Simulation summary

Within PBEsol+D3(BJ), the (100) surface of CrB-type YGe in Cmcm (6.4 Å film) is found to have a work function of 3.83 eV.

Within HSE06, the (001) surface of PdHg in P213 (10.4 Å film) is found to have a work function of 4.54 eV.